{"compound": "amorphous SiO2 with 4.1 OH per nm²", "system": "reaction O-H* + O-Co(C5H5)* → (O)2Co* + CpH (later ligand exchange; following O-H* + CoCp2 → O-Co(C5H5)* + CpH; the grafted Co is bonded to one O and one OH of the surface), 1.45 nm² cell", "method": "HSE06-D3(BJ)//r2SCAN+rVV10", "remark": "r2SCAN+rVV10 missed its lab check on barriers; a spin crossing wasn't calculated; one patch of a glass that a learned potential made", "E_act [eV]": 0.75, "Ea,rev (from adsorbed products) [eV]": 0.45, "Ea,overall incl. desorption (largest energy increase from any state to a later one) [eV]": 1.47}
{"compound": "amorphous InGaZnO4 cooled from the melt at 270 K/ps", "system": "O atom (bonded to 1 In and 2 Ga at 1.93 to 2.08 Å), defect-free, quenched sample 3", "method": "LAK on r2SCAN geometries", "remark": "such values missed their lab check; a learned potential made the glass; the sign means little, as η is near 1", "¹⁷O quadrupolar coupling constant C_Q [MHz]": -3.82}
{"compound": "rhombohedral-stacked WSe2 bilayer in the AbA BcB configuration", "system": "under a vertical pressure of 2 GPa, sites lettered from the bottom, anions in capitals", "method": "rev-vdW-DF2", "remark": "not checked against measurements", "E_VBM − E_vac (top side) [eV]": -5.126, "conduction band minimum relative to the top vacuum level [eV]": -3.924}
{"compound": "hydroxylated wurtzite ZnO(0001) (5.6 bridging OH/nm²)", "system": "C atom (in C2H6Al; bonded to 3 H and Al; C-Al 2.00 Å) of reacted AlMe2Cl (split into C2H6Al (on O) and Cl (on Zn)), coverage 0.92 per nm²", "method": "r2SCAN ΔSCF on r2SCAN+rVV10 geometries", "remark": "not checked against measurements; the slab has an unscreened polarization field; other products may be lower", "C 1s core-electron binding energy shift (ΔCEBE) relative to C attached to 3 H and Al in an isolated (CH3)2AlCl molecule [eV]": -3.29, "initial-state part of the C 1s shift (relative to C bonded to 3 H and Al in gaseous AlMe2Cl) [eV]": -1.77, "final-state (screening) part of the C 1s shift (relative to C bonded to 3 H and Al in gaseous AlMe2Cl) [eV]": -1.52}
{"compound": "Cu3Au-type PdCu3", "method": "r2SCAN + spin-orbit coupling", "remark": "not checked against measurements", "areal ballistic conductance for transport normal to the (001) plane [×10¹⁵ S/m²]": 0.864, "areal ballistic conductance for transport normal to the (110) plane [×10¹⁵ S/m²]": 0.934, "areal ballistic conductance for transport normal to the (111) plane [×10¹⁵ S/m²]": 0.910, "average Sharvin conductance per unit area over all plane orientations [×10¹⁵ S/m²]": 0.904}
{"compound": "surface reaction MoF5(ads) + Si(ads) → MoF4(ads) + SiF(ads) on Mo(110)", "method": "r2SCAN+rVV10//rev-vdW-DF2", "remark": "the same calculation in rev-vdW-DF2 missed its lab check", "energy barrier measured from the isolated adsorbed reactants [eV]": 0.83}
{"compound": "HfSiO4", "space_group": "I41/amd", "system": "N on O's site next to a vacancy of O, charge 0, spin 1/2, about Cs symmetry, nucleus: N with 1 Si at 1.63 Å and 2 Hf at 2.11 Å, part of the defect, 1.63 Å from the atom with the most spin", "method": "HSE06", "remark": "this charge is never the stable one", "atomic p spin population ρp (PAW sphere) [electrons]": 0.080}
{"compound": "gas-phase dissociative electron attachment e⁻ + SiH3(NEt2) → SiH3 + NEt2⁻", "method": "ωB97M-V//ωB97X-D3(BJ)", "remark": "not checked against measurements", "0 K thermochemical threshold energy [eV]": 3.12}
{"compound": "HfO2, tetragonal, S.G. P42/nmc", "system": "clamped to the polar phase's (101) plane at -2% biaxial strain, in its own lowest orientation", "method": "r2SCAN+rVV10", "remark": "not checked against measurements", "shortest edge length of the pseudo-cubic unit cell [angstrom]": 4.918, "intermediate pseudocubic lattice parameter [angstrom]": 5.074, "long-axis lattice parameter of the pseudocubic cell [angstrom]": 5.198}
{"compound": "gas-phase dissociative ionization e⁻ + MoCl2(PMe3) → MoCl(PMe3)⁺ + Cl + 2 e⁻", "method": "ωB97M-V//ωB97X-D3(BJ)", "remark": "not checked against measurements", "0 K thermochemical threshold energy [eV]": 10.54}
{"compound": "cubic TaC", "space_group": "#225", "system": "Ru impurity, rich limits set by the pure elements or spontaneous vacancies, ignoring other compounds", "method": "r²SCAN", "remark": "not checked against measurements", "equilibrium interstitial diffusion activation energy Q in the Ta-rich limit, measured from its lowest-energy site [eV]": 7.76, "equilibrium interstitial diffusion activation energy Q in the C-rich limit, measured from its lowest-energy site [eV]": 8.39}
{"compound": "gaseous AlO2⁻", "system": "singlet, anion of: aluminium dioxide", "method": "ωB97X-D3(BJ)", "q_Hirshfeld(Al) [e]": 0.46, "Hirshfeld net atomic charge on each oxygen [e]": -0.73}
{"compound": "adlayer of NbCp on Si-terminated NbSi2(10-12)", "system": "1.53 nm² cell", "method": "rev-vdW-DF2", "remark": "the surface itself rearranges", "Φ at 2.0 adsorbates per nm² [eV]": 3.96, "q_Bader per adsorbate (average, 2.0 nm⁻²) [e]": 0.57, "Φ at 2.6 adsorbates per nm² [eV]": 3.92, "q_Bader per adsorbate (average, 2.6 nm⁻²) [e]": 0.53, "Φ at 4.6 adsorbates per nm² [eV]": 3.27, "q_Bader per adsorbate (average, 4.6 nm⁻²) [e]": 0.38}
{"compound": "gas-phase dissociation isoprene → CH2CHCCH2 + CH3", "system": "parent molecule: 2-methyl-1,3-butadiene", "method": "B2GP-PLYP-D3(BJ)//ωB97X-D3(BJ)", "remark": "not checked against measurements", "bond cleavage energy at 0 K [eV]": 3.81}
{"compound": "SiMe3Cl adsorbed on bare β-Si3N4(0001)", "system": "coverage 0.67 per nm², intact", "method": "r2SCAN+rVV10", "remark": "the surface is metastable, as it has a lower form; at best metastable, as a reacted form is lower in r2SCAN+rVV10", "energy cost of deforming the surface to its adsorbed geometry [eV]": 0.23, "deformation energy of the adsorbate [eV]": 0.32, "E_int between the deformed adsorbate and surface [eV]": -1.81, "change in nonlocal dispersion energy on adsorption [eV]": -0.40}
{"compound": "SiH2* → SiH* + H* on the Si-terminated NiSi2(111) surface", "method": "r2SCAN+rVV10//rev-vdW-DF2", "remark": "not checked against measurements", "surface reaction energy ΔE, each adsorbate in its own cell [eV]": -0.14}
{"compound": "amorphous In-Ga-Zn oxide (In:Ga:Zn = 5:1:6)", "system": "O atom (neighbours Zn at 1.92 Å (which has 4 O), Zn at 1.94 Å (4 O), In at 2.20 Å (4 O), In at 2.30 Å (6 O); 2.79 Å from the defect) at an O vacancy (charge +1; the missing O was bonded to 1 In, 1 Ga and 2 Zn; nearest metals Ga at 1.9 Å, In at 2.0 Å, Zn at 2.0 Å, Zn at 2.8 Å and Zn at 2.9 Å)", "method": "r²SCAN", "remark": "a learned potential made the glass; it may ionize in a larger cell; this form is never the stable one in HSE06", "s-orbital spin population in the atom's PAW sphere [electrons]": 0.004, "p-electron spin moment of the atom within its PAW sphere [electrons]": 0.040}
{"compound": "antipolar Pbca Hf0.5Zr0.5O2 (001) slab in vacuum (2 cation layers)", "system": "indexed on a 10.0 × 5.2 × 5.1 Å cell, Hf and Zr in alternate planes, bare", "method": "r2SCAN+rVV10", "remark": "this method missed its lab check; the film left that phase as it relaxed, and what it became depends on the search", "relative change in interlayer spacing from the bulk value for cation layers 1 and 2 (layer 1 at the face with the higher vacuum level) [%]": 3.4}
{"compound": "pair of neutral H and Si atoms in vacuum", "system": "lowest electronic state found, classical scattering by the repulsive part of the potential, by centre-of-mass energy", "method": "scalar-relativistic ωB97M-V", "remark": "not checked against measurements", "momentum-transfer cross section at 100 eV [Å²]": 0.697, "momentum-transfer cross section at 300 eV [Å²]": 0.247, "momentum-transfer cross section at 1000 eV [Å²]": 0.0683}
{"compound": "paratellurite (TeO2)", "system": "point defect Li(i)", "method": "r²SCAN", "remark": "this charge state isn't settled", "net atomic charge of Li from Bader analysis, defect charge state -1 [e]": 0.89}
{"compound": "reaction H2O* + O* → 2 OH* on Si-terminated tetragonal MoSi2(112) precovered with 14.5 O per nm²", "system": "1.24 nm² cell", "method": "harmonic transition-state theory on optB88-vdW//rev-vdW-DF2", "remark": "the same calculation in rev-vdW-DF2 missed its lab check on clean surfaces' barriers; the surface itself rearranges; the layer rearranges into a lower form than its reference; the layer has a lower arrangement that the search missed; may include a further rebuilding of the surface", "base-10 logarithm of the per-site reverse rate constant in s⁻¹ at 300 °C and unit coverages": 10.3}
{"compound": "AlN(10-10), with one OH on each top Al and one H on each top N", "system": "Si atom (in C3H9Si; bonded to 3 C, and to O of the surface) of the adsorbed product of the step O-H* + SiMe3(NMe2) → O-SiMe3* + HNMe2, coverage 1.08 per nm²", "method": "HSE06 ΔSCF on r2SCAN+rVV10 geometries", "remark": "its lab check passed, but had no case like this; the surface is metastable, as it has a lower form; the product may have lower forms", "Si 2p3/2 core-electron binding energy (CEBE) from the adsorbate-free substrate's vacuum level on a scale anchored to one measured line [eV]": 105.50}
{"compound": "cubic NiAl", "space_group": "#221", "system": "Al vacancy migration, self-diffusion", "method": "r²SCAN", "remark": "not checked against measurements; an upper bound; activation energies built on it missed their lab check", "3D migration barrier [eV]": 2.04}
{"compound": "the gas-phase dissociative electron attachment e⁻ + RuBr(CO)4 → Ru(CO)4 + Br⁻", "method": "ωB97M-V//ωB97X-D3(BJ)", "remark": "not checked against measurements", "0 K thermochemical threshold energy [eV]": -0.81}
{"compound": "aqueous-phase Si–C scission by HF2⁻ in the Si(OH)2F-CH2SiH3 cluster model of SiC or SiCO", "system": "3 further explicit waters, etchant at 1 mol/L, associative path", "method": "r2SCAN-D4/SMD//B3LYP-D4", "remark": "this method missed its lab check", "free energy of the pre-reaction complex with respect to the isolated reactants at 25 °C [kJ/mol]": 2.7, "G_rel of the Si–F bond-forming, H-transfer transition state TS1 (25 °C, zero at separated reactants) [kJ/mol]": 60.0, "relative Gibbs energy of the intermediate adduct (25 °C, separated reactants taken as zero) [kJ/mol]": 15.3, "ΔG(isolated reactants → transition state 2) for Si–C cleavage accompanied by H transfer at 25 °C [kJ/mol]": 121.5, "relative free energy of the product complex (PC) at 25 °C, with the sum of the isolated reactants set to zero [kJ/mol]": -97.0}
{"compound": "gas-phase dissociative electron attachment e⁻ + GeF4(PMe3) → GeF3(PMe3) + F⁻", "method": "r2SCAN-D4//ωB97X-D3(BJ)", "remark": "not checked against measurements", "0 K thermochemical threshold energy [eV]": 1.84}
{"compound": "intermediate of the gas-phase silylation RhCp(CO)2 + SiH4 → Rh(SiH3)(CO)2 + CpH", "system": "singlet, whose only reacting bonds are the old Rh-C and the new Rh-Si", "method": "PBE0-D3(BJ)//ωB97X-D3(BJ)", "remark": "not checked against measurements", "ΔH_298 with respect to the isolated reactants [kJ/mol]": 62.3}
{"compound": "Ru(0001), with a quarter layer of O in hcp hollows (2×2)", "system": "C atom (bonded to H and 2 N; C-N 1.34 Å) of intact adsorbed 1,2,4-triazole, coverage 0.99 per nm²", "method": "RPBE ΔSCF on r2SCAN+rVV10 geometries", "remark": "its lab check passed, but had no case like this", "C 1s core-level binding energy (CLBE, Fermi-level reference, aligned to one measured peak) [eV]": 285.47}
{"compound": "diamond (C)", "system": "point defect V(C), net spin 1 μB at charge +1 and 0 μB at charge 0", "method": "HISS", "remark": "the spin is unsure; may be a broken-symmetry spin state; such values missed their lab check", "Franck–Condon energy EFC in final charge state +1, from the ground-state geometry of initial charge state 0 [eV]": 0.12, "Huang–Rhys factor on the q = +1 potential energy surface, starting from the q = 0 structure": 1.1, "effective vibrational energy ħΩ of the charge +1 state along the +1/0 configuration coordinate [meV]": 105, "Franck–Condon energy EFC in final charge state 0, from the ground-state geometry of initial charge state +1 [eV]": 0.11, "Huang–Rhys factor on the q = 0 potential energy surface, starting from the q = +1 structure": 1.1, "effective vibrational energy ħΩ of the charge 0 state along the +1/0 configuration coordinate [meV]": 107}
{"compound": "cubic CoAl", "space_group": "#221", "system": "B at a vacancy trap on the Co sublattice, B next to 8 Al and 6 Co", "method": "r²SCAN", "remark": "run without spin, though r2SCAN would give the crystal moments; rough, from a coarse k-mesh", "relaxation volume [Å^3]": -1.4}
{"compound": "CuAl2", "space_group": "I4/mcm", "system": "free-standing 1.84 nm thick (110) film, 17 atomic layers, both faces Al-terminated and cut 1.35 Å above the next Al layer, with 4.9 F atoms/nm² adsorbed in an ordered layer on the top face", "method": "r²SCAN", "geometry-optimised interlayer separation (layers 1 and 2 from the top) [angstrom]": 1.444, "geometry-optimised interlayer separation (layers 2 and 3 from the top) [angstrom]": 0.650, "geometry-optimised interlayer separation (layers 3 and 4 from the top) [angstrom]": 0.814}
{"compound": "cubic Co", "space_group": "#225", "system": "B at a vacancy trap site, ferromagnetic, B next to 12 Co", "method": "RPBE", "remark": "rough, from a coarse k-mesh", "relaxation volume [Å^3]": -6.9}